Calculated properties

r²SCAN+D3(BJ) run on Sn2ZrHfS8 [#10], neutral Sn monovacancy (VSn) (site 2 of 2), 24-atom supercell finished: mean outward NN displacement Δr around the defect = -0.255 angstrom, largest displacement of a host atom = 0.747 angstrom
GGA-PBEsol run on Co5Ge3 [#65], neutral antisite Ge on the Co sublattice (GeCo) (next to 7 Co and 6 Ge), 32-atom supercell finished: mean outward NN displacement Δr around the defect = 0.029 angstrom, largest displacement of a host atom = 0.252 angstrom
r²SCAN run on In6N5As [#8], neutral N monovacancy (VN) (site 3 of 3), 36-atom supercell finished: mean outward NN displacement Δr around the defect = 0.041 angstrom, largest displacement of a host atom = 0.286 angstrom
GGA-PBEsol run on La6Rh2CoAu [R3], neutral Rh vacancy (next to 1 Au and 6 La), 30-atom cell finished: mean outward NN displacement Δr around the defect = 0.036 angstrom, largest displacement of a host atom = 0.092 angstrom
r²SCAN run on Ag8Rh [#139], neutral Ag monovacancy (VAg) (next to 11 Ag and 1 Rh), 27-atom supercell finished: mean outward NN displacement Δr around the defect = -0.026 angstrom, largest displacement of a host atom = 0.058 angstrom
r²SCAN run on IrCuGeS4 [#74], neutral Ge monovacancy (VGe), 28-atom supercell finished: mean outward NN displacement Δr around the defect = 0.022 angstrom, largest displacement of a host atom = 0.148 angstrom
r²SCAN+D3(BJ) run on NbOBrI2 [#5], neutral Br monovacancy (VBr), 30-atom supercell finished: mean outward NN displacement Δr around the defect = 0.241 angstrom, largest displacement of a host atom = 0.265 angstrom
GGA-PBEsol run on ZnCd3S2Se2 [#38], neutral Cd monovacancy (VCd) (next to 4 S and 2 Se), 32-atom supercell finished: mean outward NN displacement Δr around the defect = -0.052 angstrom, largest displacement of a host atom = 0.423 angstrom
r²SCAN run on Pt2AgS3 [P-3m1], neutral S-on-Pt antisite (6-fold site), 36-atom cell finished: mean outward NN displacement Δr around the defect = 0.068 angstrom, largest displacement of a host atom = 0.077 angstrom
r²SCAN run on ZrAu3NaTe4 [#215], neutral Na monovacancy (VNa), 36-atom supercell finished: mean outward NN displacement Δr around the defect = -0.170 angstrom, largest displacement of a host atom = 0.170 angstrom
r²SCAN run on PdCu4Sb [F-43m], neutral Sb vacancy, 24-atom cell finished: mean outward NN displacement Δr around the defect = -0.033 angstrom, largest displacement of a host atom = 0.058 angstrom
r²SCAN run on Mn11Si5 [#221], neutral antisite Mn on the Si sublattice (MnSi) (site 3 of 3), 32-atom supercell (remark: doubtful) finished: mean outward NN displacement Δr around the defect = 0.025 angstrom, largest displacement of a host atom = 0.056 angstrom